DFT-HSE06 run on orthorhombic potassium sodium iodide KNa4I5 (space group Immm, orthorhombic), neutral K antisite on the Na site (KNa) (site 1 of 2), 30-atom host supercell, chemical potentials taken from the elemental phases finished: energy of formation = -0.32 eV
DFT-PBEsol run on hexagonal sodium beryllium phosphide NaBeP (space group P-6m2, hexagonal), (11-20) facet, 20.1 Å thick finished: E_vac − E_CBM = 3.58 eV